First-principles data

r2SCAN with a full core hole gives the mean spectrum of 8 random O atoms in In-Zn-O in the amorphous phase (In:Zn at. ratio 1:2) (defect-free, quenched sample 7, 1 eV broadening, energy scale calibrated to ZnO's measured peak) (remark: not checked against measurements; a learned potential made the glass) an O K-edge absorption cross section at the 1st of 2 peaks of 0.92 Mb and a X-ray absorption cross-section σ at the 2nd of 2 O K-edge peaks of 0.79 Mb. LAK with a full core hole on r2SCAN geometries predicts that an O atom (neighbours Ga at 1.79 Å (which has 4 O), Ga at 1.84 Å (4 O), Ga at 1.93 Å (5 O); 2.23 Å from the defect) at an O vacancy (charge +2; the missing O was bonded to 3 Ga; nearest metals Ga at 2.4 Å, Ga at 2.7 Å, Ga at 2.9 Å, Ga at 3.3 Å and Ga at 3.5 Å) in amorphous multicomponent oxide with In, Ga and Zn cations in a mole ratio of 1:4:1 (1 eV broadening, energy scale calibrated to ZnO's measured peak) (remark: not checked against measurements; a learned potential made the glass) has an O K-edge absorption cross section at the 1st of 3 peaks of 1.29 Mb, a X-ray absorption cross-section σ at the 2nd of 3 O K-edge peaks of 1.05 Mb and a σ<sub>peak</sub> (O K-edge XAS, peak 3 of 3) of 0.52 Mb. r2SCAN with a full core hole predicts that an O atom (neighbours Ga at 1.87 Å (which has 4 O), Zn at 1.99 Å (5 O), In at 2.22 Å (6 O), In at 2.29 Å (6 O)) in InGaZnO<sub>4</sub> quenched into the amorphous state at 3 K ps⁻¹ (defect-free, quenched sample 8, 1 eV broadening, energy scale calibrated to ZnO's measured peak) (remark: not checked against measurements; a learned potential made the glass) has an O K-edge absorption cross section at the 1st of 4 peaks of 1.06 Mb, a X-ray absorption cross-section σ at the 2nd of 4 O K-edge peaks of 1.05 Mb, a σ<sub>peak</sub> (O K-edge XAS, peak 3 of 4) of 0.49 Mb and an O K-edge XAS peak cross-section (peak 4 of 4) of 0.44 Mb. r2SCAN with a full core hole gives an O atom (neighbours Ga at 1.84 Å (which has 4 O), Zn at 1.92 Å (5 O), Zn at 2.02 Å (4 O), Zn at 2.18 Å (4 O)) in amorphous Ga-Zn oxide (Ga:Zn = 2:1) (defect-free, quenched sample 6, 1 eV broadening, energy scale calibrated to ZnO's measured peak) (remark: not checked against measurements; a learned potential made the glass) an O K-edge absorption cross section at the 1st of 5 peaks of 1.05 Mb, a X-ray absorption cross-section σ at the 2nd of 5 O K-edge peaks of 0.83 Mb, a σ<sub>peak</sub> (O K-edge XAS, peak 3 of 5) of 0.82 Mb, an O K-edge XAS peak cross-section (peak 4 of 5) of 0.57 Mb and an O K-edge XAS peak cross-section (peak 5 of 5) of 0.40 Mb. r2SCAN with a full core hole predicts that an O atom (neighbours Ga at 1.92 Å (which has 4 O), Zn at 1.94 Å (4 O), Ga at 1.98 Å (5 O), In at 2.63 Å (5 O); 3.35 Å from the defect) at an O vacancy (charge 0; the missing O was bonded to 2 In and 1 Ga; nearest metals Ga at 1.4 Å, In at 1.8 Å, In at 2.3 Å, Zn at 2.7 Å and Zn at 3.4 Å) in amorphous In-Ga-Zn oxide (In:Ga:Zn = 4:2:3) (1 eV broadening, energy scale calibrated to ZnO's measured peak) (remark: not checked against measurements; a learned potential made the glass) has an O K-edge absorption cross section at the 1st of 2 peaks of 1.20 Mb and a X-ray absorption cross-section σ at the 2nd of 2 O K-edge peaks of 0.89 Mb. LAK with a full core hole on r2SCAN geometries gives an O atom (of a hydroxyl; neighbours In at 2.10 Å (which has 6 O), In at 2.11 Å (5 O), In at 2.25 Å (6 O); H at 0.991 Å; 0.99 Å from the defect) at interstitial H (charge +1; as a hydroxyl; nearest metals In at 2.3 Å, In at 2.6 Å, In at 2.7 Å, In at 2.9 Å and In at 3.3 Å) in amorphous multicomponent oxide with In, Ga and Zn cations in a mole ratio of 3:1:1 (1 eV broadening, energy scale calibrated to ZnO's measured peak) (remark: not checked against measurements; a learned potential made the glass; includes a lasting rearrangement of the glass) an O K-edge absorption cross section at the 1st of 3 peaks of 1.05 Mb, a X-ray absorption cross-section σ at the 2nd of 3 O K-edge peaks of 0.86 Mb and a σ<sub>peak</sub> (O K-edge XAS, peak 3 of 3) of 0.90 Mb. r2SCAN with a full core hole predicts that an O atom (neighbours Ga at 1.85 Å (which has 5 O), Zn at 1.89 Å (4 O), Zn at 1.97 Å (4 O), Zn at 2.14 Å (4 O)) in amorphous Ga-Zn oxide (Ga:Zn = 1:5) (defect-free, quenched sample 6, 1 eV broadening, energy scale calibrated to ZnO's measured peak) (remark: not checked against measurements; a learned potential made the glass) has an O K-edge absorption cross section at the 1st of 2 peaks of 1.17 Mb and a X-ray absorption cross-section σ at the 2nd of 2 O K-edge peaks of 0.56 Mb. r2SCAN with half a core hole predicts that an O atom (neighbours Ga at 1.82 Å (which has 4 O), In at 2.07 Å (5 O), In at 2.17 Å (5 O)) in amorphous multicomponent oxide with In, Ga and Zn cations in a mole ratio of 2:1:1 (defect-free, quenched sample 5, 1 eV broadening, energy scale calibrated to ZnO's measured peak) (remark: not checked against measurements; a learned potential made the glass) has an O K-edge absorption cross section at the 1st of 2 peaks of 1.32 Mb and a X-ray absorption cross-section σ at the 2nd of 2 O K-edge peaks of 0.47 Mb. r2SCAN with a full core hole predicts that an O atom (neighbours Ga at 1.87 Å (which has 4 O), In at 2.18 Å (6 O), In at 2.28 Å (6 O), In at 2.31 Å (6 O)) in amorphous In-Ga-Zn oxide (In:Ga:Zn = 3:2:1) (defect-free, quenched sample 5, 1 eV broadening, energy scale calibrated to ZnO's measured peak) (remark: not checked against measurements; a learned potential made the glass) has an O K-edge absorption cross section at the 1st of 2 peaks of 1.27 Mb and a X-ray absorption cross-section σ at the 2nd of 2 O K-edge peaks of 0.85 Mb. r2SCAN with a full core hole gives an O atom (neighbours Zn at 1.86 Å (which has 4 O), Zn at 1.90 Å (4 O), In at 2.09 Å (5 O)) in amorphous multicomponent oxide with In, Ga and Zn cations in a mole ratio of 2:1:3 (defect-free, quenched sample 3, 1 eV broadening, energy scale calibrated to ZnO's measured peak) (remark: not checked against measurements; a learned potential made the glass) an O K-edge absorption cross section at the 1st of 3 peaks of 1.13 Mb, a X-ray absorption cross-section σ at the 2nd of 3 O K-edge peaks of 0.66 Mb and a σ<sub>peak</sub> (O K-edge XAS, peak 3 of 3) of 0.51 Mb. r2SCAN with half a core hole gives an O atom (neighbours In at 2.16 Å (which has 5 O), In at 2.19 Å (6 O), In at 2.25 Å (6 O), In at 2.26 Å (6 O)) in amorphous multicomponent oxide with In, Ga and Zn cations in a mole ratio of 5:1:6 (defect-free, quenched sample 6, 1 eV broadening, energy scale calibrated to ZnO's measured peak) (remark: not checked against measurements; a learned potential made the glass) an O K-edge absorption cross section at the 1st of 2 peaks of 1.11 Mb and a X-ray absorption cross-section σ at the 2nd of 2 O K-edge peaks of 1.36 Mb. r2SCAN with a full core hole predicts that an O atom (neighbours In at 2.10 Å (which has 5 O), In at 2.15 Å (3 O), In at 2.20 Å (6 O); 3.15 Å from the defect) at an O vacancy (charge 0; the missing O was bonded to 3 In; nearest metals In at 1.6 Å, In at 2.0 Å, In at 2.4 Å, Zn at 3.1 Å and In at 3.5 Å) in In-Zn-O in the amorphous phase (In:Zn at. ratio 2:1) (1 eV broadening, energy scale calibrated to ZnO's measured peak) (remark: not checked against measurements; a learned potential made the glass) has an O K-edge absorption cross section at the 1st of 3 peaks of 1.01 Mb, a X-ray absorption cross-section σ at the 2nd of 3 O K-edge peaks of 0.64 Mb and a σ<sub>peak</sub> (O K-edge XAS, peak 3 of 3) of 0.38 Mb. r2SCAN with half a core hole gives an O atom (neighbours Ga at 1.84 Å (which has 4 O), Ga at 1.84 Å (5 O), In at 2.21 Å (6 O)) in amorphous multicomponent oxide with In, Ga and Zn cations in a mole ratio of 2:3:1 (defect-free, quenched sample 2, 1 eV broadening, energy scale calibrated to ZnO's measured peak) (remark: not checked against measurements; a learned potential made the glass) an O K-edge absorption cross section at the 1st of 3 peaks of 1.12 Mb, a X-ray absorption cross-section σ at the 2nd of 3 O K-edge peaks of 0.93 Mb and a σ<sub>peak</sub> (O K-edge XAS, peak 3 of 3) of 0.91 Mb. r2SCAN with a full core hole predicts that an O atom (neighbours In at 2.17 Å (which has 5 O), In at 2.18 Å (6 O), In at 2.18 Å (5 O), In at 2.29 Å (6 O)) in In-Ga-O in the amorphous phase (In:Ga at. ratio 2:1) (defect-free, quenched sample 7, 1 eV broadening, energy scale calibrated to ZnO's measured peak) (remark: not checked against measurements; a learned potential made the glass) has an O K-edge absorption cross section at the 1st of 2 peaks of 1.41 Mb and a X-ray absorption cross-section σ at the 2nd of 2 O K-edge peaks of 0.88 Mb. r2SCAN with half a core hole gives an O atom (neighbours Ga at 1.83 Å (which has 4 O), In at 2.08 Å (5 O), In at 2.22 Å (6 O)) in amorphous In-Ga oxide (In:Ga = 1:1) (defect-free, quenched sample 5, 1 eV broadening, energy scale calibrated to ZnO's measured peak) (remark: not checked against measurements; a learned potential made the glass) an O K-edge absorption cross section at the 1st of 5 peaks of 0.91 Mb, a X-ray absorption cross-section σ at the 2nd of 5 O K-edge peaks of 0.84 Mb, a σ<sub>peak</sub> (O K-edge XAS, peak 3 of 5) of 0.81 Mb, an O K-edge XAS peak cross-section (peak 4 of 5) of 0.86 Mb and an O K-edge XAS peak cross-section (peak 5 of 5) of 0.65 Mb. r2SCAN with half a core hole predicts that an O atom (neighbours In at 2.06 Å (which has 4 O), In at 2.10 Å (5 O), In at 2.21 Å (6 O); 2.65 Å from the defect) at an O vacancy (charge +2; the missing O was bonded to 3 In; nearest metals In at 2.1 Å, In at 2.2 Å, In at 2.5 Å, In at 3.4 Å and In at 3.8 Å) in amorphous In2O3 (1 eV broadening, energy scale calibrated to ZnO's measured peak) (remark: not checked against measurements; a learned potential made the glass) has an O K-edge absorption cross section at the 1st of 2 peaks of 1.22 Mb and a X-ray absorption cross-section σ at the 2nd of 2 O K-edge peaks of 0.74 Mb. r2SCAN with a full core hole gives the mean spectrum of 8 random O atoms in Ga-Zn-O in the amorphous phase (Ga:Zn at. ratio 1:1) (defect-free, quenched sample 5, 1 eV broadening, energy scale calibrated to ZnO's measured peak) (remark: not checked against measurements; a learned potential made the glass) an O K-edge XAS cross section at the maximum of the sole peak of 1.03 Mb. r2SCAN with a full core hole predicts that an O atom (neighbours Ga at 1.91 Å (which has 4 O), Ga at 1.92 Å (4 O), Ga at 1.95 Å (5 O); 1.63 Å from the defect) at an O vacancy (charge +2; the missing O was bonded to 2 Ga and 1 Zn; nearest metals Ga at 1.8 Å, Zn at 2.4 Å, Ga at 2.5 Å, Ga at 3.2 Å and Ga at 3.5 Å) in Ga-Zn-O in the amorphous phase (Ga:Zn at. ratio 5:1) (1 eV broadening, energy scale calibrated to ZnO's measured peak) (remark: not checked against measurements; a learned potential made the glass) has an O K-edge absorption cross section at the 1st of 3 peaks of 1.41 Mb, a X-ray absorption cross-section σ at the 2nd of 3 O K-edge peaks of 0.83 Mb and a σ<sub>peak</sub> (O K-edge XAS, peak 3 of 3) of 0.65 Mb. LAK with a full core hole on r2SCAN geometries gives an O atom (of a hydroxyl; neighbours Ga at 1.92 Å (which has 4 O), Zn at 2.08 Å (4 O), Zn at 2.22 Å (5 O); H at 0.970 Å; 0.97 Å from the defect) at interstitial H (charge +1; as a hydroxyl; nearest metals Ga at 2.4 Å, Zn at 2.5 Å, Zn at 2.6 Å, Ga at 2.8 Å and Zn at 3.1 Å) in Ga-Zn-O in the amorphous phase (Ga:Zn at. ratio 1:2) (1 eV broadening, energy scale calibrated to ZnO's measured peak) (remark: not checked against measurements; a learned potential made the glass) an O K-edge XAS cross section at the maximum of the sole peak of 1.56 Mb. r2SCAN with half a core hole predicts that an O atom (neighbours Ga at 1.94 Å (which has 5 O), In at 2.06 Å (5 O), In at 2.11 Å (6 O)) in amorphous multicomponent oxide with In, Ga and Zn cations in a mole ratio of 10:1:1 (defect-free, quenched sample 4, rearranged to a lower form, 1 eV broadening, energy scale calibrated to ZnO's measured peak) (remark: not checked against measurements; a learned potential made the glass) has an O K-edge absorption cross section at the 1st of 2 peaks of 1.06 Mb and a X-ray absorption cross-section σ at the 2nd of 2 O K-edge peaks of 0.98 Mb. LAK with a full core hole on r2SCAN geometries predicts that an O atom (neighbours Ga at 1.82 Å (which has 4 O), Zn at 1.91 Å (4 O), In at 2.13 Å (6 O)) in amorphous multicomponent oxide with In, Ga and Zn cations in a mole ratio of 3:1:2 (defect-free, quenched sample 7, 1 eV broadening, energy scale calibrated to ZnO's measured peak) (remark: not checked against measurements; a learned potential made the glass) has an O K-edge absorption cross section at the 1st of 2 peaks of 0.82 Mb and a X-ray absorption cross-section σ at the 2nd of 2 O K-edge peaks of 1.12 Mb. LAK with a full core hole on r2SCAN geometries predicts that an O atom (neighbours Ga at 1.81 Å (which has 4 O), Ga at 1.84 Å (4 O), Ga at 1.95 Å (4 O)) in amorphous Ga<sub>2</sub>O<sub>3</sub> (defect-free, quenched sample 7, 1 eV broadening, energy scale calibrated to ZnO's measured peak) (remark: not checked against measurements; a learned potential made the glass) has an O K-edge absorption cross section at the 1st of 3 peaks of 1.05 Mb, a X-ray absorption cross-section σ at the 2nd of 3 O K-edge peaks of 1.13 Mb and a σ<sub>peak</sub> (O K-edge XAS, peak 3 of 3) of 0.97 Mb. LAK with a full core hole on r2SCAN geometries predicts that an O atom (neighbours Zn at 1.89 Å (which has 4 O), Zn at 1.98 Å (4 O), In at 2.04 Å (5 O)) in amorphous multicomponent oxide with In, Ga and Zn cations in a mole ratio of 1:3:2 (defect-free, quenched sample 8, 1 eV broadening, energy scale calibrated to ZnO's measured peak) (remark: not checked against measurements; a learned potential made the glass) has an O K-edge absorption cross section at the 1st of 3 peaks of 0.84 Mb, a X-ray absorption cross-section σ at the 2nd of 3 O K-edge peaks of 0.66 Mb and a σ<sub>peak</sub> (O K-edge XAS, peak 3 of 3) of 0.76 Mb. r2SCAN with a full core hole gives an O atom (neighbours Zn at 1.88 Å (which has 4 O), Zn at 1.94 Å (5 O), Zn at 1.98 Å (4 O), Zn at 2.01 Å (4 O)) in In-Zn-O in the amorphous phase (In:Zn at. ratio 1:5) (defect-free, quenched sample 4, 1 eV broadening, energy scale calibrated to ZnO's measured peak) (remark: not checked against measurements; a learned potential made the glass) an O K-edge absorption cross section at the 1st of 4 peaks of 0.83 Mb, a X-ray absorption cross-section σ at the 2nd of 4 O K-edge peaks of 0.95 Mb, a σ<sub>peak</sub> (O K-edge XAS, peak 3 of 4) of 0.77 Mb and an O K-edge XAS peak cross-section (peak 4 of 4) of 0.40 Mb. r2SCAN with a full core hole gives an O atom (neighbours Ga at 1.86 Å (which has 4 O), In at 2.05 Å (4 O), In at 2.37 Å (6 O); 2.42 Å from the defect) at an O vacancy (charge 0; the missing O was bonded to 2 In and 1 Ga; nearest metals In at 1.6 Å, Ga at 1.6 Å, In at 2.3 Å, In at 3.2 Å and Ga at 3.5 Å) in In-Ga-O in the amorphous phase (In:Ga at. ratio 3:1) (1 eV broadening, energy scale calibrated to ZnO's measured peak) (remark: not checked against measurements; a learned potential made the glass) an O K-edge absorption cross section at the 1st of 4 peaks of 0.55 Mb, a X-ray absorption cross-section σ at the 2nd of 4 O K-edge peaks of 0.90 Mb, a σ<sub>peak</sub> (O K-edge XAS, peak 3 of 4) of 0.80 Mb and an O K-edge XAS peak cross-section (peak 4 of 4) of 0.63 Mb. r2SCAN with a full core hole predicts that an O atom (neighbours Ga at 1.84 Å (which has 4 O), In at 2.02 Å (4 O), In at 2.32 Å (6 O)) in amorphous In-Ga-Zn oxide (In:Ga:Zn = 1:2:1) (defect-free, quenched sample 6, 1 eV broadening, energy scale calibrated to ZnO's measured peak) (remark: not checked against measurements; a learned potential made the glass) has an O K-edge absorption cross section at the 1st of 5 peaks of 1.24 Mb, a X-ray absorption cross-section σ at the 2nd of 5 O K-edge peaks of 0.66 Mb, a σ<sub>peak</sub> (O K-edge XAS, peak 3 of 5) of 0.76 Mb, an O K-edge XAS peak cross-section (peak 4 of 5) of 0.57 Mb and an O K-edge XAS peak cross-section (peak 5 of 5) of 0.45 Mb. r2SCAN with half a core hole gives an O atom (neighbours Ga at 1.85 Å (which has 4 O), Zn at 1.90 Å (4 O), Zn at 1.91 Å (4 O)) in amorphous In-Ga-Zn oxide (In:Ga:Zn = 1:3:6) (defect-free, quenched sample 6, 1 eV broadening, energy scale calibrated to ZnO's measured peak) (remark: not checked against measurements; a learned potential made the glass) an O K-edge absorption cross section at the 1st of 3 peaks of 1.48 Mb, a X-ray absorption cross-section σ at the 2nd of 3 O K-edge peaks of 0.79 Mb and a σ<sub>peak</sub> (O K-edge XAS, peak 3 of 3) of 0.46 Mb. LAK with a full core hole on r2SCAN geometries predicts that an O atom (neighbours Zn at 1.92 Å (which has 4 O), In at 2.08 Å (5 O), In at 2.10 Å (6 O), Zn at 2.41 Å (5 O)) in In-Zn-O in the amorphous phase (In:Zn at. ratio 1:1) (defect-free, quenched sample 6, rearranged to a lower form, 1 eV broadening, energy scale calibrated to ZnO's measured peak) (remark: not checked against measurements; a learned potential made the glass) has an O K-edge absorption cross section at the 1st of 3 peaks of 0.98 Mb, a X-ray absorption cross-section σ at the 2nd of 3 O K-edge peaks of 0.59 Mb and a σ<sub>peak</sub> (O K-edge XAS, peak 3 of 3) of 0.40 Mb. LAK with a full core hole on r2SCAN geometries predicts that an O atom (neighbours Ga at 1.88 Å (which has 5 O), Ga at 1.91 Å (5 O), Ga at 1.95 Å (5 O)) in In-Ga-O in the amorphous phase (In:Ga at. ratio 1:5) (defect-free, quenched sample 2, 1 eV broadening, energy scale calibrated to ZnO's measured peak) (remark: not checked against measurements; a learned potential made the glass) has an O K-edge absorption cross section at the 1st of 4 peaks of 1.59 Mb, a X-ray absorption cross-section σ at the 2nd of 4 O K-edge peaks of 0.62 Mb, a σ<sub>peak</sub> (O K-edge XAS, peak 3 of 4) of 0.78 Mb and an O K-edge XAS peak cross-section (peak 4 of 4) of 0.48 Mb. r2SCAN with a full core hole gives an O atom (neighbours In at 2.11 Å (which has 5 O), In at 2.12 Å (6 O), In at 2.13 Å (4 O); 2.41 Å from the defect) at an O vacancy (charge +2; the missing O was bonded to 4 In; nearest metals In at 2.4 Å, In at 2.4 Å, In at 2.6 Å, In at 2.7 Å and In at 3.6 Å) in amorphous In-Zn oxide (In:Zn = 5:1) (1 eV broadening, energy scale calibrated to ZnO's measured peak) (remark: not checked against measurements; a learned potential made the glass) an O K-edge absorption cross section at the 1st of 4 peaks of 0.83 Mb, a X-ray absorption cross-section σ at the 2nd of 4 O K-edge peaks of 0.77 Mb, a σ<sub>peak</sub> (O K-edge XAS, peak 3 of 4) of 0.45 Mb and an O K-edge XAS peak cross-section (peak 4 of 4) of 0.42 Mb. LAK with a full core hole on r2SCAN geometries predicts that an O atom (neighbours Ga at 1.91 Å (which has 3 O), Zn at 2.11 Å (4 O), In at 2.12 Å (5 O), In at 2.31 Å (6 O); 2.36 Å from the defect) at an O vacancy (charge 0; the missing O was bonded to 1 In, 1 Ga and 1 Zn; nearest metals Ga at 1.4 Å, In at 1.8 Å, Zn at 2.4 Å, Zn at 3.2 Å and Zn at 3.3 Å) in amorphous In-Ga-Zn oxide (In:Ga:Zn = 1:1:2) (1 eV broadening, energy scale calibrated to ZnO's measured peak) (remark: not checked against measurements; a learned potential made the glass) has an O K-edge absorption cross section at the 1st of 3 peaks of 0.71 Mb, a X-ray absorption cross-section σ at the 2nd of 3 O K-edge peaks of 1.00 Mb and a σ<sub>peak</sub> (O K-edge XAS, peak 3 of 3) of 0.82 Mb. LAK with a full core hole on r2SCAN geometries predicts that an O atom (neighbours Ga at 2.05 Å (which has 5 O), In at 2.13 Å (4 O), Ga at 2.14 Å (6 O), In at 2.17 Å (6 O)) in amorphous In-Ga oxide (In:Ga = 1:2) (defect-free, quenched sample 1, 1 eV broadening, energy scale calibrated to ZnO's measured peak) (remark: not checked against measurements; a learned potential made the glass) has an O K-edge absorption cross section at the 1st of 2 peaks of 0.88 Mb and a X-ray absorption cross-section σ at the 2nd of 2 O K-edge peaks of 0.83 Mb.